Simulation summary

compound	case	functional	remark	E_seg vs. substitutional solute in bulk Cu (E_seg < 0: segregation favored) [eV]
Mn at the [001] Σ13 (510) symmetric tilt grain boundary in fcc Cu	solute swapped for a Cu atom 3.5 Å from the plane of the boundary, one per 0.98 nm² of boundary area	r2SCAN	this method missed its lab check	-0.02